formula; case; method; remark; log₁₀ of the reaction probability per gas-surface collision at 300 °C, without blocking by the layer
N₂H₄(a) → NH₂NH(a) + H(a) on the Mo(321) surface with a preadsorbed bromine density of 6.3 atoms/nm²; 1.11 nm² cell; harmonic transition-state theory on RPBE//rev-vdW-DF2; "the barrier may be too high, as the path starts above the reactants' lowest state; any barrier to entering the layer is left out"; -6.2
reaction Ru(MeCp)2* → Ru(cyclo[C(CH2)CHCHCHCH])(MeCp)* + H* on Ru(0001) precovered with 7.5 NH per nm²; 1.59 nm² cell; harmonic transition-state theory on optB88-vdW//rev-vdW-DF2; "the same calculation in rev-vdW-DF2 missed its lab check on clean surfaces' barriers; the layer has a lower arrangement that the search missed; any barrier to entering the layer is left out; may be too fast, as any rise to the separated fragments isn't counted"; -4.8
Rh(hfac)(CO)₂* → Rh(CF₃C(O)CC(CF₃)O)(CO)₂* + H* step on a rhodium(111) surface precovered with 7.6 oxygen atoms per nm²; 1.57 nm² cell, hfac: hexafluoroacetylacetonate; harmonic transition-state theory on RPBE//rev-vdW-DF2; "the layer has a lower arrangement that the search missed; the barrier may be too high, as the path starts above the reactants' lowest state; the surface itself rearranges; the layer rearranges into a higher form than its reference, and a lower one may exist; the search may have missed a lower arrangement of the layer; may be too fast, as any rise to the separated fragments isn't counted"; -38.8
reaction Ir(C2H4)2(Cp)* → Ir(C2H4)2* + (Cp)* on Ir(111) precovered with 7.4 O per nm²; 1.61 nm² cell; harmonic transition-state theory on optB88-vdW//rev-vdW-DF2; "the same calculation in rev-vdW-DF2 missed its lab check on clean surfaces' barriers; the barrier may be far too high, as the path may not begin at the reactant's lowest pose; any barrier to entering the layer is left out; DFT didn't follow the whole path; may be too fast, as any rise to the separated fragments isn't counted"; -5.7